Simulation summary

Compound, Case, Functional, Remark, Result
reaction [WO2F(OH)(H2O)2] + HF ⇌ [WO2F2(H2O)2] + H2O in aqueous solution, -, ωB97M-V/SMD//B3LYP-D4 with 12 explicit outer waters plus a DLPNO-CCSD(T) correction found without them, "not checked against measurements, and ωB97M-V/SMD's mean absolute error on binding constants is 1.8 log units", logarithm of the equilibrium constant (log_10 K) at 25 °C 3.9
reaction [B(OH)3] + C2H2O4 ⇌ [B(C2O4)(OH)(H2O)] + H2O in aqueous solution, "ligand, in any protonation state: oxalate", ωB97M-V/C-PCM//B3LYP-D4 with no outer waters, "not checked against measurements, and ωB97M-V/SMD's mean absolute error on binding constants is 8.1 log units", logarithm of the equilibrium constant (log_10 K) at 25 °C -6.3
formation of [Sn(H3SiO4)(OH)5]²⁻ from [Sn(OH)6]²⁻ and H4SiO4 in aqueous solution with release of H2O, "ligand, in any protonation state: silicate", ωB97M-V/SMD//B3LYP-D4 with 12 explicit outer waters, "not checked against measurements, and ωB97M-V/SMD's mean absolute error on binding constants is 1.8 log units", logarithm of the equilibrium constant (log_10 K) at 25 °C 4.7; standard-state reaction Gibbs free energy (25 °C) -26.7 kJ mol⁻¹
formation of [SnF6]²⁻ from [SnF5(OH)]²⁻ and HF in aqueous solution with release of H2O, -, r2SCAN-D4/SMD//B3LYP-D4 with no outer waters, "not checked against measurements, and ωB97M-V/SMD's mean absolute error on binding constants is 8.1 log units", logarithm of the equilibrium constant (log_10 K) at 25 °C 8.1
aqueous ligand substitution [WO3(OH)]⁻ + H4SiO4 → [WO3(H3SiO4)]⁻ + H2O, "ligand, in any protonation state: silicate", ωB97M-V/SMD//B3LYP-D4 with 12 explicit outer waters plus a DLPNO-CCSD(T) correction found without them, "not checked against measurements, and ωB97M-V/SMD's mean absolute error on binding constants is 1.8 log units", logarithm of the equilibrium constant (log_10 K) at 25 °C 2.8
the aqueous equilibrium [NbO(OH)4(H2O)]⁻ + H3PO4 ⇌ [NbO(HPO4)(OH)2(H2O)]⁻ + 2 H2O, "ligand, in any protonation state: phosphate", ωB97M-V/SMD//B3LYP-D4 with no outer waters, "not checked against measurements, and ωB97M-V/SMD's mean absolute error on binding constants is 8.1 log units", logarithm of the equilibrium constant (log_10 K) at 25 °C 14.2; standard-state reaction Gibbs free energy (25 °C) -80.8 kJ mol⁻¹
reaction [Zr(OH)4(H2O)2] + CH2O2 ⇌ [Zr(CHO2)(OH)3(H2O)2] + H2O in aqueous solution, "ligand, in any protonation state: formate", r2SCAN-D4/SMD//B3LYP-D4 with no outer waters, "not checked against measurements, and ωB97M-V/SMD's mean absolute error on binding constants is 8.1 log units", logarithm of the equilibrium constant (log_10 K) at 25 °C 6.5
reaction [HfF2(OH)2(H2O)2] + HF ⇌ [HfF3(OH)(H2O)2] + H2O in aqueous solution, -, ωB97M-V/SMD//B3LYP-D4 with 12 explicit outer waters, "not checked against measurements, and ωB97M-V/SMD's mean absolute error on binding constants is 1.8 log units", logarithm of the equilibrium constant (log_10 K) at 25 °C 10.1; standard-state reaction Gibbs free energy (25 °C) -57.9 kJ mol⁻¹
the aqueous equilibrium [TaO(OH)4(H2O)]⁻ + H3PO4 ⇌ [Ta(HPO4)(OH)4(H2O)]⁻ + H2O, "ligand, in any protonation state: phosphate", DLPNO-CCSD(T)/CBS//B3LYP-D4 plus ωB97M-V/SMD solvation with no outer waters, "not checked against measurements, and ωB97M-V/SMD's mean absolute error on binding constants is 8.1 log units", logarithm of the equilibrium constant (log_10 K) at 25 °C 9.8
reaction [ReO2F2(OH)(H2O)] + HF ⇌ [ReO2F3(H2O)] + H2O in aqueous solution, -, ωB97M-V/C-PCM//B3LYP-D4 with no outer waters, "not checked against measurements, and ωB97M-V/SMD's mean absolute error on binding constants is 8.1 log units", logarithm of the equilibrium constant (log_10 K) at 25 °C 0.0
the aqueous equilibrium [TaO(OH)4(H2O)]⁻ + C2H2O4 ⇌ [Ta(C2O4)(OH)4]⁻ + 2 H2O, "ligand, in any protonation state: oxalate", PBE0-D3(BJ)/SMD//B3LYP-D4 with 12 explicit outer waters, "not checked against measurements, and ωB97M-V/SMD's mean absolute error on binding constants is 1.8 log units", logarithm of the equilibrium constant (log_10 K) at 25 °C 15.1
complex formation in water (C6H6O + [MoO4]²⁻ → [MoO3(C6H5O)(OH)]²⁻), "ligand, in any protonation state: phenolate", LC-ωPBE-D3(BJ)/SMD//B3LYP-D4 with no outer waters, "not checked against measurements, and ωB97M-V/SMD's mean absolute error on binding constants is 8.1 log units", logarithm of the equilibrium constant (log_10 K) at 25 °C -10.7
formation of [WOF6]²⁻ from [WOF5(OH)]²⁻ and HF in aqueous solution with release of H2O, -, PBE0-D3(BJ)/SMD//B3LYP-D4 with 12 explicit outer waters, "not checked against measurements, and ωB97M-V/SMD's mean absolute error on binding constants is 1.8 log units", logarithm of the equilibrium constant (log_10 K) at 25 °C 3.1
binding of HF to [SbF(OH)2(H2O)] in water to give [SbF2(OH)(H2O)2], -, PBE0-D3(BJ)/SMD//B3LYP-D4 with 12 explicit outer waters, "not checked against measurements, and ωB97M-V/SMD's mean absolute error on binding constants is 1.8 log units; a structure keeps a stray imaginary mode", logarithm of the equilibrium constant (log_10 K) at 25 °C 2.1
aqueous ligand substitution [Ge(OH)5]⁻ + H2O2 → [Ge(HO2)(OH)4]⁻ + H2O, "ligand, in any protonation state: peroxide", LC-ωPBE-D3(BJ)/SMD//B3LYP-D4 with no outer waters, "not checked against measurements, and ωB97M-V/SMD's mean absolute error on binding constants is 8.1 log units", logarithm of the equilibrium constant (log_10 K) at 25 °C 1.5
reaction [Zr(OH)4(H2O)2] + CH4N2O ⇌ [Zr(CH4N2O)(OH)4(H2O)] + H2O in aqueous solution, "ligand, in any protonation state: urea", r2SCAN-D4/SMD//B3LYP-D4 with 12 explicit outer waters, "not checked against measurements, and ωB97M-V/SMD's mean absolute error on binding constants is 1.8 log units", logarithm of the equilibrium constant (log_10 K) at 25 °C 0.4